Calculated properties

gas-phase dissociative electron attachment e⁻ + AcOtBu → tBu + OAc⁻, parent molecule: tert-butyl acetate
functional: B2GP-PLYP-D3(BJ)//ωB97X-D3(BJ)
remark: not checked against measurements
thermodynamic energy threshold E$_{thr}$ at 0 K: 0.48 eV

e + CHF$_{2}$CF$_{2}$ → F + CHF$_{2}$CF+ + 2e (dissociative ionization, gas phase), parent molecule: 1,1,2,2-tetrafluoroethyl radical
functional: ωB97M-V//ωB97X-D3(BJ)
remark: not checked against measurements
thermodynamic energy threshold E$_{thr}$ at 0 K: 14.72 eV

O$_{2}$CH⁻ formation via Rh atom loss upon electron attachment to gas-phase Rh(O$_{2}$CH)
functional: ωB97M-V//ωB97X-D3(BJ)
remark: not checked against measurements; a ground state's spin is unsure; an atom's spin-orbit lowering may be too small
thermodynamic energy threshold E$_{thr}$ at 0 K: 0.46 eV

e + Mo(NH$_{2}$)$_{2}$ → NH$_{2}$ + Mo(NH$_{2}$)+ + 2e (dissociative ionization, gas phase)
functional: r2SCAN-D4//ωB97X-D3(BJ)
remark: not checked against measurements
thermodynamic energy threshold E$_{thr}$ at 0 K: 10.26 eV